First-principles data

r²SCAN gives monoclinic Al2GeSiO7 (space group Cm) a volume per atom of 10.4 Å³/atom.
PBE predicts that the (010) surface of monoclinic BiSbSTe2 (space group C2/m) (thickness t = 4.2 Å) has a theoretical E_gap of 1.40 eV.
PBEsol predicts that the neutral Mo vacancy (next to 8 Mo) in tetragonal Mo3Re (space group P4/mmm) (32-atom simulation cell, Re-rich chemical potentials) has an energy of formation of 2.37 eV.
LDA gives a neutral O interstitial in delta′-Ti2N (calculated in a cell of 30 atoms) a DOS near E_F (about ±0.4 eV) of 0.481 states/eV per atom.